DFT results

1. pseudocubic Si3P4 (space group P-43m): PBEsol on HSE06 bands + SOC isotropic average of the electron mobility at T = 300 K 300.9 cm2/V·s, Tr(μh)/3 at T = 300 K 122.8 cm2/V·s
2. chalcopyrite Ga2PAs (space group I-42d): PBEsol on HSE06 bands + SOC isotropic average of the electron mobility at T = 300 K 833.3 cm2/V·s, ab-plane electron mobility μe at T = 300 K 838.5 cm2/V·s, electron mobility parallel to c at 300 K 822.9 cm2/V·s, Tr(μh)/3 at T = 300 K 337.0 cm2/V·s, 300 K ab-plane hole mobility μh 330.7 cm2/V·s, c-axis hole mobility at 300 K 349.6 cm2/V·s; vs measured: GaP0.5As0.5 (alloy, F-43m): electron mobility = 250 cm²/(V s) (single crystal, film, 1.5e+17 carriers per cm³, 300 K, epitaxial, n-type, Se, Te or Sn doped)
3. Ga2AlP3 (space group I-4m2, no. 119), biaxial ε∥ = +1%, (001) plane: PBEsol on HSE06 bands + SOC isotropic average of the electron mobility at T = 300 K 382.7 cm2/V·s, mean μe in the strained plane at 300 K 523.6 cm2/V·s, cross-plane electron mobility (normal to the strained plane, 300 K) 100.8 cm2/V·s, Tr(μh)/3 at T = 300 K 255.2 cm2/V·s, average hole mobility in the strained plane at 300 K 235.9 cm2/V·s, μh,⊥ (⊥ to strained plane, T = 300 K) 293.7 cm2/V·s
4. zinc-blende ZnS (space group F-43m, no. 216), [001] axis strained uniaxially by -1%: PBEsol on HSE06 bands + SOC isotropic average of the electron mobility at T = 300 K 446.3 cm2/V·s, electron mobility μe in the loading direction at T = 300 K 443.7 cm2/V·s, mean transverse electron mobility (⊥ to the loading axis, 300 K) 447.7 cm2/V·s, Tr(μh)/3 at T = 300 K 47.76 cm2/V·s, longitudinal hole mobility μh (along the stress, T = 300 K) 51.38 cm2/V·s, mean transverse hole mobility μh (⊥ loading axis, T = 300 K) 45.95 cm2/V·s; vs measured: unstrained ZnS (zincblende, F-43m): electron mobility = 0.014 m²/(V s), or 140 cm²/(V s) (293 K); unstrained ZnS (β, zincblende, F-43m): hole mobility = 10 cm²/(V s)